DFT-PBEsol predicts that Mo2CoB2 [Immm, no. 71] ((001) biaxial strain, ε = +0.5%) has a density of states within about 0.2 eV of the Fermi level of 0.528 states/eV per atom, an energy relative to the unstrained cell of 1.026 meV/atom and a mean in-plane stress, positive in tension of 3.281 GPa. DFT (r2SCAN) predicts that TiNbMoZn [P4mm, no. 99] (uniaxial [001] strain of -1%) has a density of states within about 0.2 eV of the Fermi level of 0.801 states/eV per atom, a mean Fermi velocity of 2.958 10⁵ m/s, an energy relative to the unstrained cell of 0.753 meV/atom and a uniaxial stress, positive in tension of -1.702 GPa. DFT (r2SCAN) predicts that Ga2SbSe4 [I4/m] (on the lattice of Ga2SbS4) has a density of states within about 0.2 eV of the Fermi level of 0.540 states/eV per atom. N12 gives ScTi2InC [P4/mmm, no. 123] a density of states within about 0.2 eV of the Fermi level of 0.666 states/eV per atom. DFT-PBEsol gives B3AlAsSb3 [P3m1, no. 156] a density of states within about 0.2 eV of the Fermi level of 0.212 states/eV per atom. DFT (LDA) gives Ir3Ga [P4/mmm, no. 123] a density of states within about 0.2 eV of the Fermi level of 0.852 states/eV per atom and a mean Fermi velocity of 4.401 10⁵ m/s. optPBE-vdW gives Li2AgAl [F-43m, no. 216] a density of states within about 0.2 eV of the Fermi level of 0.333 states/eV per atom, a mean Fermi velocity of 9.780 10⁵ m/s, a Drude plasma energy (mean over directions) of 7.426 eV and a resistivity times mean free path, ρλ (mean over directions) of 9.092 10⁻¹⁶ Ω m². rMS-RPBEl gives MgNiPtZn [F-43m, no. 216] (constrained to the MgIrPtZn lattice) (remark: doubtful: the cells may be in different spin or electronic states, so their differences needn't come from the stated change) a density of states within about 0.2 eV of the Fermi level of 0.354 states/eV per atom and a mean Fermi velocity of 6.504 10⁵ m/s.